First-principles data

In₄AlSb₃As₂ (Imm2, orthorhombic)
functional: hybrid DFT (HSE06)
calculated band gap: 0.5 eV